Y₅Sb₄S [Immm] by r2SCAN+rVV10 -> states at Fermi level with spin-orbit coupling 0.23 per eV per atom
La₂Au₃Al [Pmm2] by r2SCAN -> states at Fermi level with spin-orbit coupling 0.63 per eV per atom
Ca₂PtSi₂ [C2/m] by r2SCAN -> states at Fermi level with spin-orbit coupling 0.40 per eV per atom, cohesive energy with spin-orbit coupling 4.50 eV/atom
Au₃In₂Bi₂ [C2/m] by r2SCAN+rVV10 -> states at Fermi level with spin-orbit coupling 0.35 per eV per atom
Sr₂Au₅Sb₃ [Ibam] by r2SCAN+rVV10 -> states at Fermi level with spin-orbit coupling 0.32 per eV per atom
SrCaPt₂Sn₄ [Amm2] by r2SCAN -> states at Fermi level with spin-orbit coupling 0.29 per eV per atom
HfRhIrGa [I-4m2] by r2SCAN -> states at Fermi level with spin-orbit coupling 0.22 per eV per atom
Ba₂Pt₆BAs [R3̄m] by r2SCAN -> states at Fermi level with spin-orbit coupling 0.41 per eV per atom
AuIn₅ [C2/m] by r2SCAN -> states at Fermi level with spin-orbit coupling 0.43 per eV per atom
Fe₂NiPt₉ [P4/mmm] by r2SCAN -> states at Fermi level with spin-orbit coupling 0.76 per eV per atom, cohesive energy with spin-orbit coupling 5.22 eV/atom
La₃Pt₄Si₂ [C2/m] by r2SCAN -> states at Fermi level with spin-orbit coupling 0.51 per eV per atom, cohesive energy with spin-orbit coupling 5.81 eV/atom
BaAgAu2Ga [I-4m2] by r2SCAN -> states at Fermi level with spin-orbit coupling 0.39 per eV per atom
GaSn₂Bi [P4/mmm] by r2SCAN+rVV10 -> states at Fermi level with spin-orbit coupling 0.38 per eV per atom
Ta3Fe3N [Fd-3m] by r2SCAN -> states at Fermi level with spin-orbit coupling 0.43 per eV per atom, cohesive energy with spin-orbit coupling 6.39 eV/atom
Pd3Pt3Cu2 [Pmmm] by r2SCAN -> states at Fermi level with spin-orbit coupling 0.92 per eV per atom
Ca₂YPt₄Ge₃ [P4̄m2] by r2SCAN -> states at Fermi level with spin-orbit coupling 0.47 per eV per atom
TlCuAmSe₃ [Cmcm] by r2SCAN+rVV10 -> states at Fermi level with spin-orbit coupling 0.54 per eV per atom
ZrPd₄Sn [Cmmm] by r2SCAN -> states at Fermi level with spin-orbit coupling 0.42 per eV per atom
Pt3Cu3Zn2 [Pmmm] by r2SCAN -> states at Fermi level with spin-orbit coupling 0.28 per eV per atom, cohesive energy with spin-orbit coupling 4.11 eV/atom
Ti₂CoIr₂AuAl₂ [P4̄m2] by r2SCAN -> states at Fermi level with spin-orbit coupling 0.51 per eV per atom
V₂AuSn [I4/mmm] by r2SCAN -> states at Fermi level with spin-orbit coupling 0.43 per eV per atom
CaIn₂Sb₂ [R3̄m] by r2SCAN+rVV10 -> states at Fermi level with spin-orbit coupling 0.04 per eV per atom
Ti2BiN [P63/mmc] by r2SCAN -> states at Fermi level with spin-orbit coupling 0.46 per eV per atom
BaAu₉In₂ [R3̄m] by r2SCAN -> states at Fermi level with spin-orbit coupling 0.37 per eV per atom
ordered Hf₀.₂₅Zr₀.₇₅Fe₂ [R3m] by r2SCAN -> states at Fermi level with spin-orbit coupling 0.58 per eV per atom, cohesive energy with spin-orbit coupling 5.18 eV/atom
IrZnSn [P4/nmm] by r2SCAN -> states at Fermi level with spin-orbit coupling 0.27 per eV per atom
NbW₂Mo [Fm3̄m] by r2SCAN -> states at Fermi level with spin-orbit coupling 0.44 per eV per atom
V₄CTe₅ [C2/m] by r2SCAN+rVV10 -> states at Fermi level with spin-orbit coupling 0.42 per eV per atom
Ca₂BiAs [P4/mmm] by r2SCAN+rVV10 -> states at Fermi level with spin-orbit coupling 0.41 per eV per atom
PdCu₄Au₅ [P4/mmm] by r2SCAN -> states at Fermi level with spin-orbit coupling 0.30 per eV per atom
Sr₃Au₄In₇ [C2/m] by r2SCAN -> states at Fermi level with spin-orbit coupling 0.40 per eV per atom
BaPt₃Ge₂ [C2/m] by r2SCAN -> states at Fermi level with spin-orbit coupling 0.50 per eV per atom